First-principles data

formula	space group	system	functional	remark	surface energy γ [J/m²]
ZrSiS	P4/nmm	(100) surface, 7.0 Å film	LDA	-	1.8
Ge₂N₄Sn	P2₁/m, #11	(010) surface, 6.4 Å film	PBE+D3	doubtful: it includes the strain energy of another functional's geometry	1.7
orthorhombic TiNiSi	Pnma	(001) surface, 3.5 Å film	PBEsol	-	2.6
AlMoTi₂	Fm3̄m, #225	(110) surface, 6.7 Å film	EAM (force field)	-	1.4
CdZnS2	R3m	(11-20) surface, 5.9 Å film	PET-OMat-S (machine-learned potential)	-	0.4
GeNi₂	P6₃/mmc, #194	(112̄0) surface, 7.9 Å film	PBE	doubtful: it includes the strain energy of another functional's geometry	1.1
trigonal Te	P3121	(10-11) surface, 9.6 Å film	PET-OMat-S (machine-learned potential)	-	0.1
K2NiF4-type Ba2RuO4	I4/mmm	(001) surface, 13.3 Å film	PBE	-	0.4